Relaxed structures from a DFT study of Mn on Ge's site at the 90° Shockley partial in Ge (Fd-3m)

They can include metastable forms and reference structures, such as a clean host or a free molecule. Learned potentials proposed many of the starting structures, and made any amorphous part.

The defect in the dipole's cell (Ge575Mn, charge -1, net moment 4 μB), relaxed in r2SCAN:
576
Lattice="19.6782 -19.7375 0.0104 21.9969 19.7375 -0.0297 0 0 16.0607" pbc="T T T"
Ge 20.505 -16.858 0.017
Ge 22.786 -16.021 0.014
Ge 15.733 -13.574 0.011
Ge 22.694 -13.564 0.009
Ge 18.051 -12.741 0.014
Ge 24.972 -12.699 0.006
Ge 11.01 -10.308 0.016
Ge 18.02 -10.273 0.009
Ge 24.942 -10.259 0.001
Ge 20.342 -9.452 0.007
Ge 20.374 -6.988 0.007
Ge 15.731 -6.16 0.001
Ge 22.699 -6.164 0.002
Ge 29.557 -6.217 0.01
Ge 8.612 -6.148 0.009
Ge 29.597 -3.788 0.008
Ge 8.528 -3.671 -0.001
Ge 15.834 -3.69 0.002
Ge 22.807 -3.701 0.002
Ge 36.285 -3.744 0.003
Ge 3.827 -2.879 0.022
Ge 18.206 -2.878 0
Ge 25.141 -2.88 -0.008
Ge 18.525 -0.425 0.008
Ge 1.134 0.413 0.036
Ge 20.862 0.417 -0.011
Ge 35.513 2.802 -0.002
Ge 7.676 2.918 -0.005
Ge 21.157 2.871 -0.001
Ge 14.36 3.023 0.015
Ge 30.657 3.539 0.008
Ge 23.507 3.697 -0.002
Ge 37.816 3.695 -0.009
Ge 16.662 3.771 0.002
Ge 30.664 6.053 0.01
Ge 16.72 6.208 0.005
Ge 23.613 6.16 -0.003
Ge 33.005 6.921 -0.009
Ge 19.026 7.013 -0.003
Ge 25.957 6.966 -0.001
Ge 25.984 9.437 -0.003
Ge 12.157 9.467 -0.015
Ge 19.043 9.462 0.002
Ge 14.452 10.278 0.023
Ge 21.349 10.285 -0.007
Ge 28.318 10.252 0.008
Ge 21.31 12.743 -0.007
Ge 28.29 12.732 -0.005
Ge 16.698 13.55 -0.004
Ge 23.617 13.564 -0.01
Ge 23.52 16.025 -0.009
Ge 18.877 16.842 -0.007
Ge 31.806 -2.823 0.073
Ge 3.499 -0.414 0.085
Ge 7.954 0.449 0.072
Ge 14.415 12.715 0.057
Ge 13.926 0.645 0.274
Mn 32.546 -0.514 0.684
Ge 11.607 0.651 1.305
Ge 11.045 3.004 1.841
Ge 12.197 -6.086 1.943
Ge 12.233 -3.58 1.875
Ge 34.744 -0.493 1.92
Ge 24.354 0.398 1.933
Ge 8.719 7.073 1.936
Ge 17.044 -16.855 2.021
Ge 19.338 -16.017 2.024
Ge 19.236 -13.559 2.018
Ge 26.127 -13.525 1.998
Ge 14.508 -12.801 2.019
Ge 21.537 -12.734 2.014
Ge 14.503 -10.303 2.01
Ge 21.502 -10.276 2.011
Ge 28.379 -10.242 1.979
Ge 16.841 -9.465 2.019
Ge 30.692 -9.48 2.001
Ge 9.84 -9.445 2.023
Ge 23.804 -9.442 2.011
Ge 30.686 -7.059 2.005
Ge 16.875 -6.984 2.021
Ge 23.832 -6.99 2.009
Ge 9.844 -6.933 2.011
Ge 19.219 -6.17 2.016
Ge 26.141 -6.175 2
Ge 5.033 -3.691 2.035
Ge 19.327 -3.702 2.019
Ge 26.232 -3.723 2.004
Ge 21.676 -2.875 2.006
Ge 28.546 -2.938 2.026
Ge 35.175 -2.918 2.025
Ge 7.355 -2.829 2.044
Ge 14.678 -2.816 1.986
Ge 28.909 -0.49 1.973
Ge 21.976 -0.42 1.987
Ge 17.493 0.426 2.036
Ge 39.365 0.417 1.987
Ge 4.267 2.886 2.015
Ge 17.72 2.884 2.013
Ge 24.669 2.853 1.99
Ge 34.188 3.512 2.003
Ge 27.069 3.628 1.982
Ge 20.043 3.708 2.008
Ge 6.512 3.769 1.98
Ge 13.274 3.902 1.996
Ge 34.167 6.036 1.997
Ge 27.136 6.112 1.993
Ge 20.146 6.166 2.004
Ge 13.3 6.308 2.008
Ge 29.501 6.902 2.027
Ge 15.608 7.046 2.011
Ge 22.468 6.994 2.002
Ge 29.511 9.411 2.01
Ge 15.606 9.475 2.021
Ge 22.498 9.457 2.002
Ge 17.898 10.294 2.006
Ge 24.822 10.277 2
Ge 17.854 12.74 2.004
Ge 24.793 12.745 2.001
Ge 20.145 13.562 2.001
Ge 27.115 13.577 2.002
Ge 20.042 16.013 1.995
Ge 22.324 16.848 1.995
Ge 22.015 19.312 2.002
Ge 32.951 -6.191 2.081
Ge 32.887 -3.741 2.083
Ge 15.179 -0.384 2.083
Ge 4.674 0.434 2.09
Ge 31.76 2.66 2.071
Ge 7.088 -0.356 2.197
Ge 31.232 0.205 2.587
Ge 11.743 -0.357 3.607
Ge 11.13 -2.766 3.909
Ge 27.696 0.351 3.923
Ge 35.871 0.383 3.905
Ge 9.889 3.857 3.861
Ge 9.875 6.281 3.92
Ge 20.514 -16.852 4.032
Ge 22.793 -16.011 4.032
Ge 15.738 -13.577 4.023
Ge 22.692 -13.56 4.023
Ge 18.055 -12.746 4.025
Ge 24.979 -12.729 4.016
Ge 11.007 -10.313 4.026
Ge 18.025 -10.281 4.022
Ge 24.94 -10.285 4.014
Ge 20.345 -9.459 4.019
Ge 27.232 -9.465 3.996
Ge 13.334 -9.434 4.008
Ge 20.376 -6.997 4.018
Ge 27.233 -7.038 4.008
Ge 13.35 -6.928 3.985
Ge 29.542 -6.302 4.012
Ge 22.695 -6.167 4.015
Ge 8.682 -6.061 4.029
Ge 15.712 -6.132 4.026
Ge 29.561 -3.897 4.028
Ge 36.307 -3.755 4.024
Ge 22.798 -3.71 4.011
Ge 15.787 -3.649 4.033
Ge 8.67 -3.538 4.023
Ge 3.798 -2.888 4.032
Ge 18.182 -2.863 4.027
Ge 25.12 -2.891 4.005
Ge 3.478 -0.423 4.037
Ge 25.368 -0.437 3.978
Ge 38.239 -0.43 3.979
Ge 1.149 0.422 4.014
Ge 20.875 0.416 4.028
Ge 28.179 2.786 4.027
Ge 35.513 2.837 3.997
Ge 14.296 2.911 3.979
Ge 21.168 2.872 4.01
Ge 7.625 3.016 4.014
Ge 16.607 3.717 4.015
Ge 23.52 3.695 3.996
Ge 37.827 3.697 3.995
Ge 16.698 6.172 4.016
Ge 23.624 6.163 4.002
Ge 33.001 6.913 4.008
Ge 19.008 6.99 4.009
Ge 25.972 6.972 3.995
Ge 12.162 7.078 4.013
Ge 19.032 9.443 4.007
Ge 12.152 9.497 4.018
Ge 26.003 9.453 4
Ge 14.458 10.275 4.028
Ge 21.338 10.273 4.01
Ge 28.343 10.286 4.007
Ge 14.43 12.704 4.047
Ge 21.301 12.73 4.007
Ge 28.338 12.785 4.003
Ge 16.71 13.541 4.022
Ge 23.605 13.553 4.005
Ge 23.5 16.011 4.001
Ge 18.887 16.846 4.004
Ge 18.502 -0.409 4.083
Ge 14.037 0.448 4.062
Ge 30.631 3.519 4.102
Ge 30.655 6.043 4.062
Ge 31.785 -2.985 4.183
Ge 8.056 0.628 4.3
Ge 31.189 -0.668 4.879
Ge 10.364 0.642 5.342
Ge 28.864 -0.654 5.802
Ge 10.926 2.984 5.869
Ge 17.029 -16.862 6.041
Ge 19.329 -16.027 6.041
Ge 19.228 -13.567 6.037
Ge 26.125 -13.511 6.038
Ge 14.556 -12.743 6.029
Ge 21.531 -12.743 6.034
Ge 14.527 -10.265 6.015
Ge 21.492 -10.286 6.03
Ge 28.386 -10.257 5.999
Ge 9.837 -9.451 6.034
Ge 23.795 -9.46 6.021
Ge 30.685 -9.457 6.035
Ge 16.86 -9.448 6.026
Ge 16.889 -6.978 6.022
Ge 23.811 -7.014 6.024
Ge 30.68 -7.036 6.042
Ge 9.842 -6.944 6.033
Ge 19.23 -6.167 6.024
Ge 26.115 -6.211 6.016
Ge 12.19 -6.094 6.009
Ge 26.166 -3.778 6.022
Ge 5.014 -3.712 6.027
Ge 19.339 -3.705 6.022
Ge 12.22 -3.59 5.984
Ge 28.465 -3.037 6.012
Ge 21.685 -2.874 6.02
Ge 35.173 -2.92 6.031
Ge 7.317 -2.825 6.019
Ge 21.985 -0.422 6.027
Ge 34.919 -0.449 5.974
Ge 24.321 0.418 6.002
Ge 39.392 0.415 5.975
Ge 4.273 2.898 6.029
Ge 17.706 2.877 6.025
Ge 24.639 2.871 6.015
Ge 13.235 3.747 5.996
Ge 20.039 3.7 6.015
Ge 27.015 3.673 6.006
Ge 34.323 3.666 6.031
Ge 6.523 3.792 6.043
Ge 27.114 6.144 6.013
Ge 34.233 6.14 6.016
Ge 13.269 6.193 6.003
Ge 20.143 6.163 6.016
Ge 29.472 6.943 6.034
Ge 8.734 7.048 5.955
Ge 15.573 7.003 6.021
Ge 22.469 6.983 6.011
Ge 15.588 9.446 6.032
Ge 22.497 9.446 6.013
Ge 29.5 9.437 6.02
Ge 17.893 10.257 6.017
Ge 24.821 10.262 6.01
Ge 17.862 12.7 6.012
Ge 24.787 12.73 6.008
Ge 20.146 13.557 6.015
Ge 27.106 13.559 6.008
Ge 20.052 16.013 6.01
Ge 22.336 16.849 6.012
Ge 22.066 19.32 6.003
Ge 32.979 -6.259 6.081
Ge 32.952 -3.839 6.131
Ge 14.631 -2.815 6.066
Ge 6.808 -0.386 6.127
Ge 4.506 0.43 6.069
Ge 17.322 0.432 6.093
Ge 32 2.793 6.124
Ge 14.896 -0.346 6.201
Ge 32.647 0.395 6.479
Ge 10.232 -0.39 7.62
Ge 10.851 -2.804 7.916
Ge 27.897 0.345 7.87
Ge 9.892 3.842 7.911
Ge 22.792 -16.017 8.046
Ge 15.737 -13.568 8.044
Ge 22.699 -13.559 8.041
Ge 18.055 -12.739 8.045
Ge 24.977 -12.693 8.037
Ge 11.007 -10.301 8.046
Ge 18.021 -10.271 8.04
Ge 24.949 -10.25 8.033
Ge 13.344 -9.457 8.025
Ge 20.342 -9.451 8.038
Ge 27.25 -9.432 8.007
Ge 13.376 -6.968 8.001
Ge 20.371 -6.988 8.038
Ge 27.27 -6.992 8.023
Ge 15.729 -6.16 8.032
Ge 22.694 -6.165 8.033
Ge 29.578 -6.19 8.045
Ge 8.611 -6.147 8.038
Ge 36.322 -3.791 8.016
Ge 8.527 -3.67 8.028
Ge 15.832 -3.689 8.032
Ge 22.796 -3.703 8.034
Ge 18.203 -2.877 8.03
Ge 25.125 -2.88 8.025
Ge 18.523 -0.424 8.037
Ge 25.489 -0.432 7.964
Ge 38.353 -0.434 8.001
Ge 20.858 0.419 8.015
Ge 36.045 0.371 7.958
Ge 28.203 2.81 7.982
Ge 35.529 2.813 8.041
Ge 7.676 2.916 8.025
Ge 21.153 2.873 8.028
Ge 14.361 3.022 8.044
Ge 30.622 3.58 8.05
Ge 23.502 3.7 8.023
Ge 37.831 3.703 8.031
Ge 16.663 3.772 8.03
Ge 30.649 6.083 8.034
Ge 16.72 6.21 8.03
Ge 23.61 6.162 8.024
Ge 9.867 6.264 7.964
Ge 32.999 6.93 8.02
Ge 12.166 7.039 8.006
Ge 19.027 7.011 8.026
Ge 25.954 6.968 8.024
Ge 25.982 9.438 8.024
Ge 12.159 9.46 8.013
Ge 19.044 9.46 8.029
Ge 14.458 10.259 8.048
Ge 21.35 10.281 8.022
Ge 28.315 10.256 8.029
Ge 21.312 12.739 8.023
Ge 28.288 12.735 8.021
Ge 16.719 13.512 8.016
Ge 23.619 13.56 8.02
Ge 23.521 16.021 8.02
Ge 18.896 16.834 8.02
Ge 20.513 -16.856 8.05
Ge 29.611 -3.744 8.053
Ge 3.828 -2.882 8.053
Ge 3.512 -0.415 8.119
Ge 1.155 0.416 8.074
Ge 7.953 0.447 8.103
Ge 14.432 12.691 8.08
Ge 31.926 -2.978 8.174
Ge 13.928 0.643 8.304
Ge 32.508 -0.641 8.733
Ge 11.608 0.649 9.334
Ge 34.808 -0.631 9.796
Ge 12.233 -3.577 9.905
Ge 11.046 3.002 9.871
Ge 19.237 -13.559 10.05
Ge 26.127 -13.528 10.029
Ge 14.504 -12.8 10.05
Ge 21.539 -12.732 10.045
Ge 14.501 -10.302 10.041
Ge 21.503 -10.275 10.041
Ge 28.378 -10.249 10.011
Ge 16.839 -9.466 10.05
Ge 30.691 -9.493 10.03
Ge 23.805 -9.439 10.041
Ge 30.682 -7.076 10.037
Ge 23.832 -6.988 10.039
Ge 9.843 -6.929 10.042
Ge 19.216 -6.17 10.047
Ge 26.141 -6.17 10.03
Ge 12.197 -6.083 9.973
Ge 26.231 -3.716 10.031
Ge 35.221 -3.025 10.047
Ge 21.667 -2.875 10.038
Ge 14.678 -2.815 10.018
Ge 28.788 -0.453 9.981
Ge 21.958 -0.419 10.023
Ge 24.325 0.407 9.974
Ge 39.387 0.417 10.026
Ge 4.269 2.884 10.047
Ge 17.721 2.887 10.043
Ge 24.655 2.86 10.021
Ge 34.172 3.521 10.034
Ge 27.05 3.643 10.016
Ge 20.044 3.709 10.04
Ge 6.513 3.767 10.011
Ge 13.275 3.9 10.026
Ge 34.159 6.044 10.024
Ge 27.128 6.125 10.023
Ge 20.146 6.168 10.037
Ge 13.301 6.305 10.038
Ge 15.61 7.04 10.042
Ge 22.468 6.993 10.034
Ge 8.718 7.068 9.966
Ge 29.505 9.429 10.036
Ge 22.498 9.455 10.034
Ge 17.903 10.286 10.038
Ge 24.822 10.274 10.032
Ge 17.861 12.729 10.041
Ge 24.793 12.742 10.032
Ge 20.15 13.556 10.033
Ge 27.116 13.574 10.033
Ge 20.047 16.006 10.031
Ge 22.329 16.844 10.027
Ge 22.031 19.308 10.035
Ge 17.052 -16.857 10.056
Ge 19.344 -16.016 10.057
Ge 9.838 -9.439 10.055
Ge 16.872 -6.985 10.052
Ge 32.969 -6.28 10.125
Ge 5.033 -3.694 10.066
Ge 19.321 -3.702 10.05
Ge 28.543 -2.915 10.067
Ge 7.355 -2.83 10.075
Ge 15.182 -0.383 10.115
Ge 4.679 0.433 10.126
Ge 17.496 0.428 10.069
Ge 31.703 2.76 10.125
Ge 29.488 6.929 10.054
Ge 15.61 9.467 10.053
Ge 32.952 -3.859 10.183
Ge 7.091 -0.358 10.23
Ge 31.078 0.352 10.411
Ge 11.744 -0.357 11.639
Ge 11.13 -2.766 11.941
Ge 35.791 0.345 11.891
Ge 9.89 3.854 11.892
Ge 24.978 -12.729 12.046
Ge 24.939 -10.285 12.044
Ge 20.342 -9.461 12.049
Ge 27.23 -9.466 12.026
Ge 13.334 -9.432 12.039
Ge 20.374 -6.999 12.047
Ge 27.232 -7.038 12.036
Ge 13.35 -6.926 12.016
Ge 29.541 -6.304 12.038
Ge 22.693 -6.167 12.044
Ge 22.796 -3.709 12.039
Ge 25.116 -2.885 12.032
Ge 25.352 -0.427 12.013
Ge 38.195 -0.436 11.972
Ge 27.669 0.373 11.975
Ge 35.49 2.815 12.015
Ge 14.296 2.911 12.011
Ge 21.168 2.873 12.045
Ge 7.625 3.014 12.045
Ge 16.608 3.717 12.048
Ge 23.519 3.696 12.035
Ge 37.809 3.681 12.02
Ge 23.624 6.164 12.037
Ge 9.875 6.277 11.95
Ge 32.998 6.919 12.041
Ge 19.008 6.991 12.044
Ge 25.971 6.974 12.033
Ge 12.162 7.073 12.042
Ge 19.031 9.445 12.046
Ge 12.153 9.491 12.048
Ge 26.002 9.454 12.035
Ge 21.338 10.272 12.043
Ge 28.342 10.287 12.043
Ge 21.3 12.729 12.044
Ge 28.338 12.785 12.036
Ge 23.605 13.551 12.038
Ge 23.499 16.009 12.036
Ge 18.892 16.846 12.037
Ge 20.516 -16.854 12.064
Ge 22.793 -16.012 12.063
Ge 15.729 -13.588 12.052
Ge 22.692 -13.561 12.054
Ge 18.048 -12.753 12.054
Ge 11.007 -10.309 12.056
Ge 18.021 -10.285 12.051
Ge 8.682 -6.061 12.062
Ge 15.712 -6.131 12.057
Ge 29.568 -3.898 12.05
Ge 36.319 -3.768 12.091
Ge 15.787 -3.648 12.065
Ge 8.67 -3.538 12.055
Ge 3.798 -2.891 12.064
Ge 18.181 -2.862 12.06
Ge 3.478 -0.425 12.071
Ge 18.502 -0.408 12.119
Ge 1.15 0.42 12.051
Ge 14.038 0.448 12.093
Ge 20.876 0.417 12.07
Ge 28.166 2.809 12.058
Ge 30.601 3.597 12.147
Ge 30.638 6.09 12.091
Ge 16.698 6.172 12.05
Ge 14.464 10.253 12.069
Ge 14.442 12.675 12.105
Ge 16.714 13.53 12.059
Ge 31.8 -3.003 12.197
Ge 8.057 0.626 12.333
Ge 31.253 -0.639 12.685
Ge 10.365 0.641 13.375
Ge 28.944 -0.656 13.77
Ge 10.926 2.984 13.901
Ge 14.527 -10.267 14.044
Ge 28.384 -10.26 14.028
Ge 26.116 -6.206 14.043
Ge 12.191 -6.094 14.04
Ge 26.175 -3.769 14.04
Ge 12.22 -3.59 14.016
Ge 28.476 -3.032 14.033
Ge 34.854 -0.441 13.986
Ge 39.342 0.406 13.994
Ge 13.235 3.748 14.028
Ge 20.039 3.701 14.049
Ge 34.231 6.129 14.044
Ge 13.269 6.194 14.036
Ge 20.143 6.163 14.05
Ge 8.733 7.046 13.984
Ge 22.47 6.983 14.046
Ge 22.498 9.446 14.047
Ge 24.822 10.262 14.045
Ge 24.787 12.73 14.042
Ge 20.14 13.561 14.049
Ge 27.107 13.557 14.042
Ge 22.332 16.851 14.045
Ge 22.033 19.318 14.024
Ge 17.017 -16.868 14.064
Ge 19.32 -16.033 14.068
Ge 19.223 -13.572 14.066
Ge 26.124 -13.513 14.068
Ge 14.551 -12.747 14.057
Ge 21.527 -12.746 14.063
Ge 21.49 -10.288 14.06
Ge 9.839 -9.452 14.068
Ge 23.793 -9.46 14.051
Ge 30.683 -9.461 14.062
Ge 16.859 -9.448 14.056
Ge 16.891 -6.978 14.052
Ge 23.812 -7.012 14.051
Ge 30.676 -7.042 14.069
Ge 9.843 -6.945 14.065
Ge 19.232 -6.167 14.054
Ge 32.968 -6.248 14.112
Ge 5.015 -3.714 14.061
Ge 19.342 -3.704 14.053
Ge 21.69 -2.874 14.052
Ge 35.133 -2.908 14.061
Ge 7.317 -2.826 14.051
Ge 14.632 -2.814 14.098
Ge 21.998 -0.422 14.068
Ge 4.505 0.429 14.101
Ge 17.321 0.432 14.127
Ge 24.34 0.415 14.054
Ge 31.982 2.777 14.09
Ge 4.273 2.897 14.06
Ge 17.707 2.877 14.058
Ge 24.645 2.869 14.052
Ge 27.021 3.671 14.054
Ge 34.302 3.654 14.052
Ge 6.522 3.791 14.073
Ge 27.118 6.144 14.051
Ge 29.474 6.948 14.083
Ge 15.574 7.001 14.059
Ge 15.589 9.443 14.077
Ge 29.5 9.439 14.06
Ge 17.889 10.265 14.056
Ge 17.854 12.711 14.062
Ge 20.047 16.018 14.051
Ge 32.907 -3.828 14.192
Ge 6.808 -0.386 14.16
Ge 14.895 -0.345 14.234
Ge 32.566 0.374 14.421
Ge 10.232 -0.39 15.652
Ge 10.851 -2.804 15.947
Ge 28.007 0.317 15.899
Ge 9.892 3.844 15.942
Ge 27.24 -9.443 16.035
Ge 13.377 -6.97 16.031
Ge 27.255 -7.008 16.049
Ge 25.559 -0.439 15.996
Ge 38.3 -0.432 16.029
Ge 35.968 0.351 16.017
Ge 28.235 2.79 16.014
Ge 9.867 6.267 15.995
Ge 12.165 7.045 16.038
Ge 13.345 -9.46 16.054
